{"compound": "SnSiN2", "space_group": "#46", "method": "LDA", "calculated band-gap energy [eV]": 0.8}
{"compound": "CuBSe2", "space_group": "#33", "system": "(010) slab, 11.0 Å thin film", "method": "PBEsol", "calculated band-gap energy [eV]": 1.4}
{"compound": "Sc4C3", "space_group": "#220", "method": "r2SCAN+SOC", "calculated band-gap energy [eV]": 0.6}
{"compound": "strontium zirconate", "space_group": "#74", "method": "r2SCAN+rVV10", "calculated band-gap energy [eV]": 4.2}